DFT results

orthorhombic TaNbAsN [Pmm2] by PBEsol => E_f -0.67 eV per atom
Na2SnCl6 [P-31m] by SevenNet-0 (machine-learned potential) => E_f -1.40 eV per atom
orthorhombic Rh2Ni3 [Immm] by r2SCAN+rVV10 (remark: doubtful: it includes the strain energy of another functional's geometry) => E_f 0.02 eV per atom
Sc2InGaN4 [Cmmm] by r2SCAN => E_f -1.05 eV per atom
tetragonal SrZnGeS4 [I-4] by PBEsol => E_f -1.04 eV per atom
rhombohedral HfTeH2 [R3m] by LDA => E_f -0.69 eV per atom
hexagonal La2Cu2SbP [P-6m2] by AM05 => E_f -0.85 eV per atom
BaGa2Se4 [Cccm] by r2SCAN+D4 (remark: doubtful: it includes the strain energy of another functional's geometry) => E_f -1.27 eV per atom